* YBCO (Ba2YCu3O7): LAK spin moment of Cu 0.53 μB
* CuSO4 (Pnma): revPBE (remark: it relaxed far from the starting structure) spin moment of Cu 0.56 μB [experiment: ordered moment = 0.83 μB (for Cu, 4.2 K)]
* CuV2S4 (Fd-3m): MS2 spin moment of Cu 0.04 μB, spin moment of V 1.48 μB
* cubic copper cadmium titanium oxide Cu<sub>3</sub>CdTi<sub>4</sub>O<sub>12</sub> (Im-3, no. 204): r2SCAN0 spin moment of Cu 0.78 μB
* Cu3Mg(OH)6Cl2 (P-3m1): HSEsol spin moment of Cu 0.75 μB